Simulation summary

atomic N adsorbed on bare NiSi(010), in the setting Pnma, whose b is the shortest axis, coverage 0.89 per nm²
functional: r²SCAN+rVV10
remark: the thin slab distorts; the surface is metastable, as it has a lower form
minimum N-Ni distance between adsorbate N and surface Ni: 1.98 angstrom
minimum N-Si distance between adsorbate N and surface Si: 1.73 angstrom